Computed values

* isolated system of one neutral gallium atom and one neutral barium atom, different orbitals for different spins, lowest state found: scalar-relativistic r2SCAN expectation value of the S² operator with the atoms 1.3 Å apart 0.76, expectation value of the S² operator with the atoms 1.4 Å apart 0.76, expectation value of the S² operator with the atoms 1.5 Å apart 0.76, expectation value of the S² operator with the atoms 1.6 Å apart 0.76, expectation value of the S² operator with the atoms 1.8 Å apart 0.76, expectation value of the S² operator with the atoms 2 Å apart 0.76
* isolated system of one neutral nickel atom and one neutral ruthenium atom, different orbitals for different spins, lowest state found: scalar-relativistic r2SCAN expectation value of the S² operator with the atoms 1.3 Å apart 2.09, expectation value of the S² operator with the atoms 1.4 Å apart 2.02, expectation value of the S² operator with the atoms 1.5 Å apart 2.01, expectation value of the S² operator with the atoms 1.6 Å apart 6.02, expectation value of the S² operator with the atoms 1.8 Å apart 6.04, expectation value of the S² operator with the atoms 2 Å apart 6.06
* an isolated pair of neutral C and Cl atoms, lowest electronic state found, spin-unrestricted: scalar-relativistic r2SCAN expectation value of the S² operator with the atoms 0.1 Å apart 3.75, expectation value of the S² operator with the atoms 0.125 Å apart 3.75, expectation value of the S² operator with the atoms 0.15 Å apart 3.75, expectation value of the S² operator with the atoms 0.2 Å apart 3.75, expectation value of the S² operator with the atoms 0.25 Å apart 0.76, expectation value of the S² operator with the atoms 0.3 Å apart 0.76
* isolated system of one neutral gold atom and one neutral bismuth atom, different orbitals for different spins, lowest state found: scalar-relativistic r2SCAN expectation value of the S² operator with the atoms 1 Å apart 0.00, expectation value of the S² operator with the atoms 1.1 Å apart 0.00, expectation value of the S² operator with the atoms 1.2 Å apart 0.00, expectation value of the S² operator with the atoms 1.3 Å apart 2.01, expectation value of the S² operator with the atoms 1.4 Å apart 2.01, expectation value of the S² operator with the atoms 1.5 Å apart 2.01
* an isolated pair of neutral Mg and Al atoms, lowest electronic state found, spin-unrestricted: scalar-relativistic r2SCAN expectation value of the S² operator with the atoms 2.4 Å apart 0.82, expectation value of the S² operator with the atoms 2.6 Å apart 0.82
* isolated system of one neutral neon atom and one neutral bismuth atom, different orbitals for different spins, lowest state found: scalar-relativistic r2SCAN expectation value of the S² operator with the atoms 0.6 Å apart 0.76, expectation value of the S² operator with the atoms 0.7 Å apart 0.76, expectation value of the S² operator with the atoms 0.8 Å apart 0.75, expectation value of the S² operator with the atoms 0.9 Å apart 0.75, expectation value of the S² operator with the atoms 1 Å apart 0.76, expectation value of the S² operator with the atoms 1.1 Å apart 0.76
* an isolated pair of neutral Br and Xe atoms, lowest electronic state found, spin-unrestricted: scalar-relativistic r2SCAN expectation value of the S² operator with the atoms 0.7 Å apart 0.75, expectation value of the S² operator with the atoms 0.8 Å apart 0.75, expectation value of the S² operator with the atoms 0.9 Å apart 0.75, expectation value of the S² operator with the atoms 1 Å apart 0.75, expectation value of the S² operator with the atoms 1.1 Å apart 0.75, expectation value of the S² operator with the atoms 1.2 Å apart 0.75
* isolated system of one neutral neon atom and one neutral chlorine atom, different orbitals for different spins, lowest state found: scalar-relativistic r2SCAN expectation value of the S² operator with the atoms 0.125 Å apart 3.75, expectation value of the S² operator with the atoms 0.15 Å apart 3.75, expectation value of the S² operator with the atoms 0.2 Å apart 3.75, expectation value of the S² operator with the atoms 0.25 Å apart 3.76, expectation value of the S² operator with the atoms 0.3 Å apart 3.76, expectation value of the S² operator with the atoms 0.35 Å apart 1.27
* isolated system of one neutral titanium atom and one neutral zirconium atom, different orbitals for different spins, lowest state found: scalar-relativistic r2SCAN expectation value of the S² operator with the atoms 1.2 Å apart 1.00, expectation value of the S² operator with the atoms 1.3 Å apart 1.00, expectation value of the S² operator with the atoms 1.4 Å apart 1.00, expectation value of the S² operator with the atoms 1.5 Å apart 1.00, expectation value of the S² operator with the atoms 1.6 Å apart 1.01, expectation value of the S² operator with the atoms 1.8 Å apart 2.01
* isolated system of one neutral copper atom and one neutral arsenic atom, different orbitals for different spins, lowest state found: scalar-relativistic r2SCAN expectation value of the S² operator with the atoms 2 Å apart 2.01
* isolated system of one neutral manganese atom and one neutral copper atom, different orbitals for different spins, lowest state found: scalar-relativistic r2SCAN expectation value of the S² operator with the atoms 1.2 Å apart 6.01, expectation value of the S² operator with the atoms 1.3 Å apart 6.02, expectation value of the S² operator with the atoms 1.4 Å apart 12.02, expectation value of the S² operator with the atoms 1.5 Å apart 12.03, expectation value of the S² operator with the atoms 1.6 Å apart 12.03, expectation value of the S² operator with the atoms 1.8 Å apart 12.04
* isolated system of one neutral beryllium atom and one neutral bromine atom, different orbitals for different spins, lowest state found: scalar-relativistic r2SCAN expectation value of the S² operator with the atoms 0.8 Å apart 0.75, expectation value of the S² operator with the atoms 0.9 Å apart 0.75, expectation value of the S² operator with the atoms 1 Å apart 0.75, expectation value of the S² operator with the atoms 1.1 Å apart 0.75, expectation value of the S² operator with the atoms 1.2 Å apart 0.75, expectation value of the S² operator with the atoms 1.3 Å apart 0.75
* an isolated pair of neutral Be and Ag atoms, lowest electronic state found, spin-unrestricted: scalar-relativistic r2SCAN expectation value of the S² operator with the atoms 0.9 Å apart 0.76, expectation value of the S² operator with the atoms 1 Å apart 0.76, expectation value of the S² operator with the atoms 1.1 Å apart 0.77, expectation value of the S² operator with the atoms 1.2 Å apart 0.77, expectation value of the S² operator with the atoms 1.3 Å apart 0.77, expectation value of the S² operator with the atoms 1.4 Å apart 0.77
* an isolated pair of neutral N and Mo atoms, lowest electronic state found, spin-unrestricted: scalar-relativistic r2SCAN expectation value of the S² operator with the atoms 1 Å apart 3.76, expectation value of the S² operator with the atoms 1.1 Å apart 3.76, expectation value of the S² operator with the atoms 1.2 Å apart 3.76, expectation value of the S² operator with the atoms 1.3 Å apart 3.76, expectation value of the S² operator with the atoms 1.4 Å apart 3.77, expectation value of the S² operator with the atoms 1.5 Å apart 3.79
* an isolated pair of neutral N and Ir atoms, lowest electronic state found, spin-unrestricted: scalar-relativistic r2SCAN expectation value of the S² operator with the atoms 1.1 Å apart 0.00, expectation value of the S² operator with the atoms 1.2 Å apart 0.00, expectation value of the S² operator with the atoms 1.3 Å apart 0.00, expectation value of the S² operator with the atoms 1.4 Å apart 0.00, expectation value of the S² operator with the atoms 1.5 Å apart 0.00
* isolated system of one neutral hydrogen atom and one neutral fluorine atom, different orbitals for different spins, lowest state found: scalar-relativistic r2SCAN expectation value of the S² operator with the atoms 0.05 Å apart 0.00, expectation value of the S² operator with the atoms 0.07 Å apart 0.00, expectation value of the S² operator with the atoms 0.1 Å apart 0.00, expectation value of the S² operator with the atoms 0.125 Å apart 0.00, expectation value of the S² operator with the atoms 0.15 Å apart 0.00, expectation value of the S² operator with the atoms 0.2 Å apart 0.00